First-principles data

Formula & Symmetry & System & Theory & Remark & Result \\
\hline
ruthenium metal & P63/mmc & substitutional Co on the Ru site at the maximum of the generalized stacking fault energy (GSFE) curve for 1/3[1-100] slip on the (0001) plane & PBEsol on r²SCAN geometries & not checked against measurements; the reference site may not be converged; this method finds another magnetic state & segregation energy at the site closest to the fault plane (negative = bound) -0.121 eV \\
titanium disilicide & Fddd & In substituting for Si at the (001) stacking fault, R = 1/4[110], b < a < c setting & PBEsol on r²SCAN geometries & not checked against measurements & segregation energy at the site closest to the fault plane (negative = bound) -0.086 eV \\
metallic rhodium & Fm-3m & La replacing Rh at the coherent twin interface with (111) twin plane & PBEsol on r²SCAN geometries & not checked against measurements & segregation energy at the site closest to the fault plane (negative = bound) -0.031 eV; E_seg at the most stable site near the fault, negative for binding -0.140 eV \\
C & Fd-3m & Si on C's site at the intrinsic stacking fault on (111), charge 0 & PBEsol on rescaled r²SCAN geometries (VASP) & not checked against measurements & segregation energy at the site closest to the fault plane (negative = bound) -0.394 eV \\
copper & Fm-3m & ruthenium at a substitutional copper site at the extrinsic stacking fault on the (111) plane & DFT-r2SCAN & not checked against measurements & segregation energy at the site closest to the fault plane (negative = bound) 0.034 eV; E_seg at the most stable site near the fault, negative for binding 0.012 eV \\
SiC & P63mc & Sn on Si's site at the quadruple Shockley stacking fault (4,4) on (0001), 4H polytype, Zhdanov numbers counted towards the Si face, charge 0 & PBEsol on rescaled r²SCAN geometries (VASP) & not checked against measurements & E_seg (site nearest the SF plane vs. bulk h site, negative = bound) -0.003 eV \\
N substituting for one Ni atom at a depth of 1.4 Å in Al-terminated NiAl(100) & - & off-site relaxation of N & BEEF-vdW on rescaled rev-vdW-DF2 geometries & the same calculation in rev-vdW-DF2 missed its lab check on pure metals & energy change on moving the impurity to this site from an equivalent site 4.3 Å below the surface -2.38 eV \\
Ge & Fd-3m & As on Ge's site at the coherent twin boundary on (111), charge 0, with its carrier, as in a heavily doped crystal & r²SCAN (VASP) & not checked against measurements & segregation energy at the site closest to the fault plane (negative = bound) -0.040 eV \\